Computed values

PBEsol predicts that Ca2HgF6 (Immm) has a bulk elastic modulus of 91 GPa.